LuLaRu6Si4 (space group P6/mmm), P = 3 GPa by DFT (PBEsol) -> calculated band gap 0.00 eV
Sn2SSe2Te (space group P3m1), on the lattice of Mo2SSe2Te by r2SCAN+rVV10 -> calculated band gap 0.00 eV
NbRuCo (space group Imma) by DFT (PBE) -> calculated band gap 0.00 eV
SiSSe (space group P3m1), +1.5% [1-100]/[0001] shear strain by r2SCAN0 -> calculated band gap 2.22 eV